{"formula": "Pb2ScAsO6", "sg": "Fm-3m", "xc": "HSE06 hybrid DFT", "theoretical bandgap energy [eV]": 4.3}
{"formula": "VTaS5", "sg": "P2/m", "case": "under 6 GPa", "xc": "DFT (PBEsol)", "longest V–neighbour distance in the first coordination sphere [angstrom]": 2.602, "relative volume variation [%]": -12.60}